Calculated properties

monoclinic Ti-Mo-Al compound Ti2Mo3Al5 (C2/m) was studied in DFT (r2SCAN), where its ΔEf equals -0.3 eV atom⁻¹. monoclinic Mn2TiK3Sb3Te (Cm) was studied in r²SCAN+rVV10, where its ΔEf equals -0.5 eV atom⁻¹. Within DFT (r2SCAN), ε-zirconium dihydride is found to have a ΔEf of -0.6 eV atom⁻¹. As measured, ZrH2 (I4/mmm) has a formation enthalpy of -165 kJ/mol (298 K). Zr3O7 (P21/c) was studied in r²SCAN+rVV10, where its ΔEf equals -3.4 eV atom⁻¹. LiCo2Rh (P-3m1) was studied in DFT (r2SCAN), where its ΔEf equals 0.0 eV atom⁻¹. Within DFT (r2SCAN), monoclinic Ag2Ca2SiO5 (P2_1/m) is found to have a ΔEf of -2.2 eV atom⁻¹. Within DFT (r2SCAN), rhombohedral K2GeSiB6 (R3m) is found to have a ΔEf of -0.1 eV atom⁻¹. Within r²SCAN+rVV10, rhombohedral Hf3S5 (hafnium sulfide) (R-3m) is found to have a ΔEf of -1.8 eV atom⁻¹. Within r²SCAN+U, triclinic AuCrF3 (gold chromium fluoride) (P1) is found to have a ΔEf of -2.4 eV atom⁻¹. orthorhombic Sr2TeO5 (Pnma) was studied in DFT (r2SCAN), where its ΔEf equals -2.3 eV atom⁻¹. triclinic NO22Zr6S5F15 (P1) (spin-restricted) was studied in DFT (r2SCAN), where its ΔEf equals -2.6 eV atom⁻¹. trigonal BeGeW2Te6 (P312) was studied in r²SCAN+rVV10, where its ΔEf equals -0.1 eV atom⁻¹. hexagonal Mn-Au-Zn compound MnAu6Zn (P6/mmm) was studied in DFT (r2SCAN), where its ΔEf equals 0.0 eV atom⁻¹. Within DFT (r2SCAN), orthorhombic Mg-Fe-Ga compound MgFeGa (Pbcm) is found to have a ΔEf of -0.1 eV atom⁻¹. Within DFT (r2SCAN), monoclinic LaIn3O6 (lanthanum indium oxide) (P2_1/c) is found to have a ΔEf of -2.3 eV atom⁻¹. tetragonal Sc5MgSi (scandium magnesium silicide) (P4/mmm) was studied in DFT (r2SCAN), where its ΔEf equals -0.2 eV atom⁻¹. rhombohedral Co-Ni-Cu compound Co2NiCu5 (R-3m) was studied in DFT (r2SCAN), where its ΔEf equals 0.0 eV atom⁻¹. tetragonal La-Au-Zn compound LaAu3Zn5 (P4mm) was studied in DFT (r2SCAN), where its ΔEf equals -0.4 eV atom⁻¹. Within r²SCAN+rVV10, hexagonal Al2C (aluminum carbide) (P6_3/mmc) (spin-restricted) is found to have a ΔEf of -0.1 eV atom⁻¹. Within hybrid DFT (HSE06), V5Tc5O24 (P21212) is found to have a ΔEf of -1.9 eV atom⁻¹. triclinic Tc2ReAlCu3LaO12 (P-1) was studied in r²SCAN+U, where its ΔEf equals -1.9 eV atom⁻¹. tetragonal Mn4V2Ti5ZrC2 (I-4m2) was studied in DFT (r2SCAN), where its ΔEf equals -0.4 eV atom⁻¹. Within DFT (r2SCAN), RbSr2AsI2 (P-3m1) is found to have a ΔEf of -1.7 eV atom⁻¹. monoclinic YHfSnN3 (yttrium hafnium tin nitride) (P2_1/m) was studied in r²SCAN+rVV10, where its ΔEf equals -1.2 eV atom⁻¹. Within r²SCANh, hexagonal TlGaO3 (thallium gallium oxide) (P6_3/mmc) is found to have a ΔEf of -1.4 eV atom⁻¹. monoclinic Cu2CTe3 (P2_1/m) was studied in r²SCAN+rVV10, where its ΔEf equals 0.0 eV atom⁻¹. Within r²SCAN+U, triclinic Cu5FeO4 (copper iron oxide) (P-1) is found to have a ΔEf of -0.8 eV atom⁻¹. cubic Hg6SiPo4S4 (F-43m) was studied in r²SCAN+rVV10, where its ΔEf equals -0.1 eV atom⁻¹. Within DFT (r2SCAN), orthorhombic Tm2YbS4 (thulium ytterbium sulfide) (Pnma) is found to have a ΔEf of -2.4 eV atom⁻¹. Within r²SCAN+rVV10, monoclinic Au2RuO5 (gold ruthenium oxide) (P2_1/c) is found to have a ΔEf of -0.5 eV atom⁻¹. monoclinic LuTiO3 (lutetium titanium oxide) (Cc) was studied in r²SCAN+U, where its ΔEf equals -3.5 eV atom⁻¹. Nb4Ge3 (C2/m) was studied in DFT (r2SCAN), where its ΔEf equals -0.5 eV atom⁻¹.